Computed values

| Crystal | Symmetry | System | Method | Result | measured |
|---|---|---|---|---|---|
| orthorhombic HfGeAs2 | Pmmn | NSP calculation | r²SCAN+rVV10 | mass density 8.85 g cm⁻³; cohesive energy 4.81 eV/atom; DOS at the Fermi level 0.264 per eV per atom | - |
| NbSbSe4 | P2/c | - | r²SCAN+rVV10 | mass density 5.72 g cm⁻³; energy relative to competing phases 43 meV per atom; cohesive energy 3.99 eV/atom | - |
| orthorhombic ThFe | Cmcm | - | r2SCAN | mass density 10.48 g cm⁻³; energy relative to competing phases 127 meV per atom; cohesive energy 5.18 eV/atom; DOS at the Fermi level 0.60 per eV per atom | - |
| monoclinic Y2TaPdS6 | P2_1/m | - | r²SCAN+rVV10 | mass density 5.52 g cm⁻³; energy relative to competing phases 90 meV per atom; cohesive energy 5.58 eV/atom; DOS at the Fermi level 0.24 per eV per atom | - |
| orthorhombic LaSc3Si3 | Pnma | - | r2SCAN | mass density 4.02 g cm⁻³; energy relative to competing phases 37 meV per atom; cohesive energy 5.08 eV/atom; DOS at the Fermi level 0.77 per eV per atom | - |
| Fe2TcO5 | P-3c1 | - | r²SCAN+U | mass density 5.80 g cm⁻³; energy relative to competing phases 27 meV per atom | - |
| tetragonal MnCo2As2 | P4mm | - | r²SCAN+rVV10 | mass density 6.94 g cm⁻³; cohesive energy 4.07 eV/atom; DOS at the Fermi level 0.363 per eV per atom | - |
| monoclinic Fe3TiO5F3 | Pm | - | r²SCAN+U | mass density 4.51 g cm⁻³; energy relative to competing phases 16 meV per atom | - |
| rhombohedral Ni3S2 | - | - | r2SCAN | mass density 6.08 g cm⁻³; energy relative to competing phases -43 meV per atom; cohesive energy 4.41 eV/atom; DOS at the Fermi level 0.40 per eV per atom | density = 5.87 g/cm³, cohesive energy = 4.3 eV per atom |
| Co2PdS4 | Imma | - | r2SCAN | mass density 5.23 g cm⁻³; energy relative to competing phases 66 meV per atom; cohesive energy 4.06 eV/atom; DOS at the Fermi level 0.32 per eV per atom | - |
| monoclinic CoNbF6 | Pc | - | r²SCAN+U | mass density 3.86 g cm⁻³; energy relative to competing phases 77 meV per atom | - |
| SrCuScF6 | P1 | - | r2SCAN | mass density 4.21 g cm⁻³; energy relative to competing phases 74 meV per atom; cohesive energy 5.22 eV/atom; DOS at the Fermi level 0.01 per eV per atom | - |
| orthorhombic Mg2BeB2C3 | Amm2 | - | r²SCAN+rVV10 | mass density 2.54 g cm⁻³; energy relative to competing phases 179 meV per atom; cohesive energy 5.42 eV/atom; DOS at the Fermi level 0.11 per eV per atom | - |
| orthorhombic Sc2GaN3 | Imm2 | - | r2SCAN | mass density 4.88 g cm⁻³; energy relative to competing phases 31 meV per atom; cohesive energy 5.85 eV/atom | - |
| BaZnO | Cmcm | - | r2SCAN | mass density 5.86 g cm⁻³; energy relative to competing phases 105 meV per atom; cohesive energy 3.88 eV/atom; DOS at the Fermi level 0.18 per eV per atom | - |
| SrMnGeO5 | P212121 | - | r²SCAN+U | mass density 5.35 g cm⁻³; energy relative to competing phases -5 meV per atom | - |